P4/nmm WO3 (001) on top of I-42d ZnGeP2 (100) was studied in r²SCAN+rVV10 with HSE06 band edges, where its valence band offset (WO3 relative to ZnGeP2) equals -1.02 eV and its conduction band offset (WO3 relative to ZnGeP2) equals -1.23 eV.

Within r²SCAN+rVV10 with HSE06 band edges, Pnma GeSe (001) on top of C2/c Y2MoO6 (100) is found to have a valence band offset (GeSe relative to Y2MoO6) of 2.63 eV and a conduction band offset (GeSe relative to Y2MoO6) of 0.63 eV.

Within r²SCAN+rVV10 with HSE06 band edges, I-4 ZnAl2Te4 (100) on top of F-43m NbRuSb (100) is found to have a valence band offset (ZnAl2Te4 relative to NbRuSb) of 0.30 eV and a conduction band offset (ZnAl2Te4 relative to NbRuSb) of 1.51 eV.

Within HSE, P-4m2 AlInP2 (100) [zincblende (110)] on top of I-42d ZnSnAs2 (110) (remark: not checked against measurements) is found to have a valence band offset (AlInP2 relative to ZnSnAs2) of -0.82 eV and a conduction band offset (AlInP2 relative to ZnSnAs2) of 0.71 eV.